Simulation summary

hexagonal TiMo2TaS8 (No. 187); rVV10; lattice constant a: 3.289 Å; c: 24.58 Å
trigonal IrRhNiAl3 (No. 156), neutral Rh vacancy defect, 36-atom cell, from the pure elements; SOGGA; formation energy: 1.61 eV